According to HSE06, vanadium (V, which isn't a vacancy) on Si's site next to interstitial H in 4H-SiC in P63mc (in its lowest form at each charge) (remark: not checked against measurements) has a relaxation volume (charge +2, Fermi level at the valence band top) of 6.5 Å³, a relaxation volume (charge +2, Fermi level at the conduction band bottom) of 7.3 Å³, a slope of the formation energy with tensile biaxial strain in the (001) plane (charge +2, Fermi level at the valence band top) of -253 meV/% and a slope of the formation energy with tensile strain under uniaxial stress along [100] (charge +2, Fermi level at the valence band top) of -100 meV/%.

According to PBEsol ΔSCF on r²SCAN+rVV10 geometries, an N atom (in Cl3H3N2W; bonded to H, N and W) of the adsorbed product of the step N-WCl4* + N2H4 → N-WCl3(NHNH2)* + HCl (earlier: WCl5 binds at N-H and loses Cl as HCl) on β-Si3N4(0001) slab terminated by 6.0 NH2 and 6.0 NH per square nanometer of surface (at a coverage of 0.67/nm²) (remark: its lab check passed, but had no case like this; the product may have lower forms) has a core-level N 1s binding energy (from the vacuum level of the adsorbate-free surface, calibrated to one measured line) of 402.44 eV and a core-level N 1s binding-energy shift (relative to the substrate's own line) of 1.89 eV.

According to DD-r²SCAN, Ti-site Fe (Fe_Ti) in rutile titanium dioxide in P4_2/mnm, No. 136 (total magnetic moment 3 μB for q = +1 and 4 μB for q = 0) (remark: one charge is never the lowest (negative U); the spin is unsure; depends on the cell's size; the host also self-traps holes; such values missed their lab check) has a vertical photoionization energy (hole release from charge +1) of 1.70 eV.

At the HSE06 level, As-site Cl (Cl_As) in cubic boron arsenide (in the q = +2 charge state) (remark: from a small supercell, whose images affect the defect strongly) shows a distance from Cl to B (the nearest B) of 2.09 Å, a distance from Cl to B (the 2nd nearest B) of 2.11 Å and a distance from Cl to B (the 3rd to 4th nearest B) of 2.44 Å.

At the r²SCAN ΔSCF on r²SCAN+rVV10 geometries level, a C atom (bonded to 2 H and 2 C; C-C 1.52 Å) of intact adsorbed BuSH on adsorbate-free W (110) facet (at a coverage of 0.88/nm²) (remark: not checked against measurements; at best metastable, as a reacted form is lower; the hole is probably overscreened in this small cell; a charge-transfer final state, so the main line may lie higher) shows a core-level C 1s binding-energy shift (relative to C bonded to 2 H and 2 C in gaseous BuSH, 1.52 and 1.53 Å from its heavy neighbours, after adding the adsorbate-free surface's work function) of -0.73 eV and a final-state (screening) part of the C 1s shift (relative to C bonded to 2 H and 2 C in gaseous BuSH, 1.52 and 1.53 Å from its heavy neighbours, after adding the adsorbate-free surface's work function) of -1.66 eV.

At the PBE0-D3(BJ)//ωB97X-D3(BJ) level, the gas-phase dissociative ionization e⁻ + VH(NHMe)3 → V(NHMe)3⁺ + H + 2 e⁻ (remark: not checked against measurements) shows a thermochemical threshold energy at 0 K of 8.50 eV.

At the LAK on r²SCAN geometries level, a Zn atom (bonded to 4 O; to 5 O without the defect; 2.38 Å from the defect) at an O vacancy (charge +2; the missing O was bonded to 1 In, 2 Ga and 1 Zn; nearest metals In at 2.0 Å, Ga at 2.3 Å, Zn at 2.4 Å, Ga at 2.4 Å and In at 2.7 Å) in amorphous 1:3:2 indium-gallium-zinc oxide (remark: such values missed their lab check; a learned potential made the glass; includes a lasting rearrangement of the glass) shows a quadrupole coupling C_Q of ⁶⁷Zn of 28.6 MHz.

According to r²SCAN+rVV10, a t-Hf0.5Zr0.5O2 (001) slab in vacuum (P42/nmc, 8 cation layers) (indexed using lattice parameters 3.6, 3.6 and 5.2 Å, alternating planes of hafnium and zirconium, uptake of 2 H2O per 26 Å² cell on each face) (remark: not checked against measurements; it may have no barrier to the lower form; sensitive to the arrangement of H; only metastable) has a magnitude of the difference between its faces' vacuum levels of 0.82 eV and a change in ionisation energy from the bare film (from the bulk band edge, mean of both faces) of -2.43 eV.

According to B3LYP-D4/C-PCM, the aqueous oxidation of the Si-H bond of Si-H at a corner of a ten-atom cage cut from silicon and capped with H, as on a (111) face (a cluster model of silicon) by H2O2 with HF (concerted oxidation pathway, 3 extra explicit waters, 1 mol L⁻¹ pre-associated etchant) (remark: this method missed its lab check) has a Gibbs energy rise at 25 °C (between the two points that set ωB97M-V's barrier) of 138.3 kJ/mol.

At the HSE06+D3(BJ)//r²SCAN+rVV10 level, a 2-atom Ni cluster on bare InP(110) (lowest form found, including any reaction with the surface) (remark: the same calculation in r2SCAN+rVV10 missed its lab check; an atom lies within the surface; includes the cost of raising sunken adatoms to the surface; it reacts with the surface, and a lower structure may well be missing) shows a binding energy per atom against isolated adatoms (positive if bound) of 0.30 eV.

According to HSE06, an O vacancy near the interface of amorphous La2O3 on amorphous HfO2 (0.5 Å into the amorphous La2O3 from interface 1, at a site bonded to 1 Hf + 3 La) (remark: one site in one model; a lower structure may be missing; this method missed its lab check) has an effective correlation energy U (charge +1) of 0.34 eV.

According to rev-vdW-DF2, solid Fe(C5H4Cl)2 (C5H4Cl has SMILES Clc1cc[cH-]c1) (molecular crystal, space group C2/c, 2 formula units per primitive cell) (remark: this method missed its lab check on differences between like compounds) has a change in zero-point energy on sublimation of -3.3 kJ/mol.

According to harmonic transition-state theory on optB88-vdW//rev-vdW-DF2, the reaction Rh(acac)(cod)* → Rh(CH3C(O)CHC(CH2)O)(cod)* + H* on Rh(211) precovered with 7.3 CO per nm² (1.78 nm² cell, acac: acetylacetonate, cod: 1,5-cyclooctadiene) (remark: the same calculation in rev-vdW-DF2 missed its lab check on clean surfaces' barriers; the barrier may be too high, as the path starts above the reactants' lowest state; may be too fast, as any rise to the separated fragments isn't counted) has a log10 of the forward rate constant in s⁻¹ (200 °C) of 3.4, a log10 of the forward rate constant in s⁻¹ (300 °C) of 4.9, a log10 of the forward rate constant in s⁻¹ (400 °C) of 6.0 and a log10 of the reaction probability per collision from the gas (300 °C, if the layer doesn't block it) of 0.0.

At the optB86b-vdW on r²SCAN geometries level, vanadium diffusing by the vacancy mechanism in tantalum disilicide in P6_222, No. 180 (Ta-site species + V_Ta pair, chemical-potential range cut off by elemental precipitation or spontaneous vacancies, stability against other compounds not imposed) (remark: the same calculation in r2SCAN missed its lab check; an upper bound; diffusion in real samples may be far faster) shows an activation energy of diffusion with equilibrium vacancies (Ta-rich) of 8.42 eV and an activation energy of diffusion with equilibrium vacancies (Si-rich) of 7.06 eV.

At the PBEsol on HSE06 geometries level, Ti-site Ag (Ag_Ti) in tetragonal strontium titanate in I4/mcm, No. 140 (charge -2, spin 1/2, about Ci symmetry, nucleus: O with 1 Ti at 1.80 Å, 1 Ag at 2.15 Å and 3 Sr at 2.53 to 2.98 Å, 2.15 Å from the atom with the most spin, mean of 2 alike) (remark: some of the distortion may be the host's own) shows an isotropic ¹⁷O hyperfine coupling a of -35.6 MHz, an axial ¹⁷O hyperfine coupling b (A∥ = a + 2b) of -11.6 MHz, a quadrupole coupling eQVzz/h of ¹⁷O of -1.94 MHz and a net spin on the atom (in its Voronoi cell) of 0.072 electrons.

According to RPBE//rev-vdW-DF2, the reaction SiHCl3* → SiHCl2* + Cl* on Si-terminated NbSi2(10-12) precovered with 16.9 Nb per nm² (1.53 nm² cell) (remark: the surface itself rearranges; counts from the reactant's rearranged layer; the layer is metastable; the path may rise further; only an estimate, as no saddle converged; a reactant or product has no intact minimum) has an energy of the transition state relative to the gas-phase reactant of 0.19 eV.